Calculated properties

| compound | symmetry | system | functional | remark | valence-band discontinuity ΔEv seen by holes from GaAs (HSE06 hybrid functional) [eV] |
|---|---|---|---|---|---|
| TaNiYCaO6 | P21, #4 | (001) facet, against: GaAs | band alignment (HSE06, as a correction to r2SCAN+U) | from the mean of two faces 1.5 eV apart; about 1.6 eV more on a face of like energy | 0.78 |
| orthorhombic perovskite GaYO3 | - | (010) facet, against: GaAs | band alignment (HSE06, as a correction to r2SCAN) | about 0.8 eV less on a face of like energy | 2.46 |
| TiGd2O5 | P21/c, #14 | (100) facet | band alignment (HSE06, as a correction to r2SCAN) | about 0.8 eV more on a face of like energy | 1.91 |